DFT results

LiRh₃Ga₂ (P3̄m1, no. 164), compare: mixture | RPBE | V_0 (RPBE): 13.75 Å3/atom | energy of formation E_f at the RPBE level: -0.621 eV per atom
CaCr₂O₄ (Pnma, no. 62) | r2SCAN meta-GGA | magnetic moment: 0.00 Bohr magnetons per atom
Li₂SrGeTe₄ (I4̄2m, no. 121) | r2SCAN+rVV10 | magnetic moment: 0.00 Bohr magnetons per atom
Sr₆CaAl₄O₁₂Te (P4/mmm, no. 123) | r2SCAN meta-GGA | magnetic moment: 0.00 Bohr magnetons per atom
Sc3Ti2N5 (R-3m) | r2SCAN meta-GGA | density ρ: 4.76 g/cm³ | decomposition energy (negative if stable): 2 meV/atom | atomisation energy per atom: 6.62 eV per atom | DOS at the Fermi level: 0.27 per eV per atom
Ag₃Zn₂TaO₆ (C2/m, no. 12), (010) surface plane | r2SCAN meta-GGA | valence band maximum below the vacuum level: 5.14 eV
TcGa₃₁Sn₈Sb₁₆Te₇I (Cm, no. 8), (111) surface plane | r2SCAN+rVV10 | specific surface energy: 0.64 J m-2
MnV₂O₃ (Cmcm, no. 63) | r2SCAN meta-GGA | volume per atom: 10.0 Å3/atom
corundum-type Ga₂O₃, bands: hse06, direction: fastest, kelvin: 300, field: 100, length: 50 | ensemble Monte Carlo (on r2SCAN's valleys corrected by HSE06) | peak electron drift velocity: 2.74 10⁷ cm/s | field required for 90% of maximum electron velocity: 340 kV/cm | field strength at which the electron drift velocity v_d peaks: 450 kV/cm | (v_peak − v_d(2E_peak))/v_peak for electrons: 31 % | drift velocity of electrons in an electric field of 100 kV/cm: 1.46 10⁷ cm/s | ensemble-averaged electron energy at a field strength of 100 kV/cm: 0.060 eV
TaPt₂ (Immm, no. 71) | r2SCAN meta-GGA | density ρ: 20.01 g/cm³ | decomposition energy (negative if stable): 17 meV/atom | atomisation energy per atom: 7.24 eV per atom | DOS at the Fermi level: 0.50 per eV per atom
CaY₈PtTe₈ (R3̄, no. 148) | r2SCAN+rVV10 | K_0: 55 GPa
Cu2BeSiS4 (I-42m), (102) surface, slab: large | the study of adsorption in HSE06+D4 (starting from r2SCAN's structures) | E_ads of CO (HSE06+D4): -0.72 eV
NbS2I2 (C2/m) | HSE06 hybrid DFT | computed band-gap energy: 2.24 eV
Na2Zr6Ta3C6O6 (C2/m), (001) surface | r2SCAN meta-GGA | specific surface energy: 0.58 J m-2
MgSnN₂ (Fd3̄m, no. 227) | r2SCAN+rVV10 | volume per atom: 11.1 Å3/atom
BaPdSnS₄ (I4/mcm, no. 140) | r2SCAN meta-GGA | K_0: 32 GPa
GaHfSe3 (P-3m1) | r2SCANh | computed band-gap energy: 1.23 eV
ThPtSi (F4̄3m, no. 216), spin-restricted | r2SCAN meta-GGA | formation enthalpy: -0.98 eV per atom
MgVP₄O₁₂ (C2/c, no. 15), (111) surface plane | r2SCAN+U | specific surface energy: 0.91 J m-2
KZr₃Te₂ (P4/mmm, no. 123) | r2SCAN meta-GGA | formation enthalpy: -0.85 eV per atom
antiperovskite Mn₃NiN, (110) surface plane | r2SCAN meta-GGA | work function: 3.61 eV
ordered Sc₀.₈In₀.₂N (I4/m, no. 87) | r2SCAN meta-GGA | formation enthalpy: -1.70 eV per atom
GaAl₂Sb₃ (I4̄m2, no. 119), (001) surface plane | r2SCAN meta-GGA | specific surface energy: 0.72 J m-2
ordered Ta₀.₅Nb₀.₅O₂F (Pnma, no. 62) | r2SCAN+rVV10 | volume per atom: 14.8 Å3/atom